Calculations on an O atom (bonded to 1 Ga and 2 Zn; to 1 In, 1 Ga and 2 Zn without the defect; 3.18 Å from the defect) at an O vacancy (charge +2; the missing O was bonded to 2 In and 2 Zn; nearest metals In at 2.4 Å, Zn at 2.4 Å, Zn at 2.5 Å, In at 2.7 Å and Ga at 3.4 Å) in low-density a-InGaZnO$_4$ model with ρ = 5.24 g·cm⁻³ with HSE06 on r²SCAN geometries (remark: such values missed their lab check; a learned potential made the glass) yield a ¹⁷O quadrupolar coupling constant C_Q of 4.83 MHz.